According to r2SCANh, CdMgSi2P4 (space group I-4) has a cell volume per atom of 20.9 A^3/atom.